Simulation summary

GaN(0001) after 7.6 HCl per nm² adsorb on a surface having three Ga–OH and one Ga–H2O per four top-layer Ga atoms, removal of one surface atom as NH3(g), 1.05 nm² cell; r2SCAN+rVV10 (remark: not checked against measurements; a rebuilt layer, which a real surface needn't reach; an upper bound; the polar slab has an unscreened field; the starting surface has a lower form); energy required for removal at the least strongly held site found, any ligands being taken from the surface: 1.72 eV
initially unpassivated silver (111) surface with hydrogen adsorbed to an areal density of 10.4 atoms/nm², removal of one surface atom as Ag(g), 0.86 nm² cell; RPBE//r2SCAN+rVV10 (remark: not checked against measurements; an upper bound); energy required for removal at the least strongly held site found, any ligands being taken from the surface: 2.35 eV
initially bare GaAs(110), after adsorbing 17.7 O per nm², removal of one surface atom as AsO(g), 1.35 nm² cell; HSE06//r2SCAN+rVV10 (remark: not checked against measurements; a rebuilt layer, which a real surface needn't reach; an upper bound); energy required for removal at the least strongly held site found, any ligands being taken from the surface: 3.55 eV
4H-SiC(0001), with one H on each top Si atom, after replacing 9.2 H per nm² by Cl, removal of one surface atom as SiCl4(g), 0.98 nm² cell; rev-vdW-DF2//r2SCAN+rVV10 (remark: not checked against measurements; a rebuilt layer, which a real surface needn't reach; an upper bound; on the hexagonally stacked one of this polytype's two terraces); energy required for removal at the least strongly held site found, any ligands being taken from the surface: 6.97 eV
reconstructed α-cristobalite SiO2(101) with NH2, after adsorbing 1.2 HF per nm², removal of one surface atom as H2O(g), 1.63 nm² cell; r2SCAN+rVV10 (remark: not checked against measurements; an upper bound; the surface is metastable, as it has a lower form); energy required for removal at the least strongly held site found, any ligands being taken from the surface: 4.31 eV
rearranged form of fluorinated α-Al2O3(1-102), with terminal F and bridging F, after replacing 4.9 O per nm² by 2 F each, removal of one surface atom as AlF3(g), 1.22 nm² cell; RPBE//r2SCAN+rVV10 (remark: not checked against measurements; a rebuilt layer, which a real surface needn't reach; an upper bound); energy required for removal at the least strongly held site found, any ligands being taken from the surface: 1.76 eV
Ge(100)-(2×1), with one H on each dimer atom, after adsorbing 0.8 HCl per nm², removal of one surface atom as GeH2(g), 1.28 nm² cell; HSE06//r2SCAN+rVV10 (remark: not checked against measurements; a rebuilt layer, which a real surface needn't reach; an upper bound); energy required for removal at the least strongly held site found, any ligands being taken from the surface: 3.70 eV
initially bare Mo(211), after adsorbing 6.2 Br per nm², removal of one surface atom as Mo(g), 0.97 nm² cell; r2SCAN+rVV10 (remark: not checked against measurements; an upper bound; r2SCAN+rVV10's magnetism here may be an artefact); energy required for removal at the least strongly held site found, any ligands being taken from the surface: 6.78 eV